Computed values

GaInAs2, In primary knock-on atom (PKA), CuAu-ordered ZB, knock-on atom with 4 As neighbours, 144-atom box at 0 K, near-[001] recoil (≈3° off), 50° off the nearest bond, undeflected path passing 2.0 Å from the As atom 1.7 Å ahead, single 18.8 eV recoil run
functional: PBEsol on r²SCAN geometries
remark: not checked against measurements
total formation energy of the relaxed residual defects: 4.48 eV

MoS2 (molybdenum(IV) sulfide), Mo primary knock-on atom (PKA), 2H stacking, CN = 6 (S), N = 150 atoms, T = 0 K, lattice from r2SCAN+rVV10, recoil tilted ~3° from [-1010], 38° from the vector to a bonded atom, impact parameter b = 1.5 Å for the S 1.9 Å downrange
functional: r²SCAN molecular dynamics
remark: not checked against measurements; run without spin, though a magnetic state lies lower
stored energy of the relaxed damage for a recoil energy of 42.8 eV: 9.20 eV

Si2N2O, recoiling Si atom, sinoite structure, axes c < b < a, bonded to 3 N and 1 O, 200-atom cell at 0 K, kicked about 3° off the line of one of its bonds, towards that neighbour, 3° from pointing at a bonded neighbour, 97° from the c axis, on a line that passes 0.1 Å from the O atom 1.6 Å ahead, one trajectory after a recoil of 32.6 eV
functional: RPBE on r²SCAN geometries
remark: not checked against measurements
total formation energy of the relaxed residual defects: 6.71 eV

WSe2 (tungsten(IV) selenide), Se primary knock-on atom (PKA), 2H phase, CN = 3 (W), 150-atom supercell, T = 0 K, r2SCAN+rVV10 lattice parameters, v₀ ∥ [0.7 0.3 -1 0.48], 31° from a bond axis, miss distance 0.9 Å to the Se atom 4.6 Å ahead, single MD trajectory, 67.5 eV PKA
functional: r2SCAN
remark: not checked against measurements
total formation energy of the relaxed residual defects: 6.84 eV

WS2 (tungsten disulphide), S primary knock-on atom (PKA), 2H, atom with 3 W neighbours, 168-atom supercell, 0 K, lattice constants from r2SCAN+rVV10, PKA direction ≈3° from [11-20], 47° from the direction to a bonded neighbour, path passing 0.2 Å from the S atom 3.2 Å along it
functional: r²SCAN molecular dynamics
remark: not checked against measurements
stored energy of the relaxed damage for a recoil energy of 24.8 eV: 6.46 eV

InGaZnO4, recoiling O atom, layered, Ga/Zn-ordered structure, axes b < a < c, bonded to 2 Ga and 2 Zn, 182-atom cell at 0 K, kicked along [1 -0.3 -0.75], 42° from pointing at a bonded neighbour, on a line that passes 0.3 Å from the O atom 2.6 Å ahead
functional: r²SCAN molecular dynamics
remark: not checked against measurements
stored energy of the relaxed damage for a recoil energy of 24.8 eV: 5.97 eV

AlF3, recoiling F atom, α-AlF3 structure, bonded to 2 Al, 176-atom cell at 0 K, kicked about 3° off [11-20], 39° from pointing at a bonded neighbour, on a line that passes 0.2 Å from the F atom 4.8 Å ahead, one trajectory after a recoil of 22.6 eV
functional: PBEsol on r²SCAN geometries
remark: not checked against measurements
total formation energy of the relaxed residual defects: 5.31 eV

Sb2Te3 (antimony tritelluride), Te primary knock-on atom (PKA), tetradymite, CN = 3 (Sb), 140-atom cell, T = 0 K, r2SCAN+rVV10 cell parameters, knock-on direction ≈3° off [10-10] and 64° off the line to a bonded neighbour, straight path missing the Sb atom 4.9 Å ahead by 1.8 Å, E_PKA = 8.29 eV, single trajectory
functional: PBEsol on r²SCAN geometries
remark: not checked against measurements
total formation energy of the relaxed residual defects: 2.95 eV

AlSb (aluminium antimonide) (F-43m, cubic), Al primary knock-on atom (PKA), 144-atom simulation box at 0 K, one trajectory at recoil energy 11.9 eV, 4 bonded Sb neighbours, knock-on direction tilted approx. 3° from [110] and 38° from the direction towards one of them, Al atom 4.4 Å forward along the recoil axis and 0.2 Å off it
functional: HSE06 on r²SCAN geometries
remark: not checked against measurements
total formation energy of the relaxed residual defects: 2.66 eV